Calculated properties

When a (010) slab of La₂YIn₃Te₆ (C2/m, monoclinic) (13.3 Å slab) is calculated with r2SCAN, the ionisation energy is 3.8 eV.
We ran HISS on the (100) surface of InAl2As3 (Pmn21) (12.3 Å film) and found that its ionisation energy is 5.9 eV.
We ran r²SCAN+D3(BJ) on a two-dimensional crystal of ZrTeS₄ (P2/m, monoclinic) (2 layers thick) and found that its ionisation energy is 6.2 eV.
We ran optB88-vdW on Sn substituting for Ti in a sheet of HfZrTi2S8 (1 in 6) and found that its ionisation energy is 6.5 eV.